First-principles data

compound  symmetry  functional  magnetic moment per atom [μB/atom]
BiCoO3  P2_1/c, #14  r2SCAN+U  0.3